Q: What does DD-PBE0 on HSE06 geometries give for Y on Hf's site next to a vacancy of O in HfO2 in Pca21 (charge +2, spin 1/2, on the O site with 3 Hf at a mean 2.10 Å, about C1 symmetry, nucleus: Hf with 7 O at 2.05 to 2.21 Å, 2.13 Å from the atom with the most spin) (remark: the electron may be partly the host's own; the isotropic part lacks core polarization)?
A: The ¹⁷⁷Hf isotropic hyperfine parameter a_iso is -21.7 MHz and the axial part (A∥ − A_iso)/2 of the ¹⁷⁷Hf hyperfine tensor is 0.69 MHz.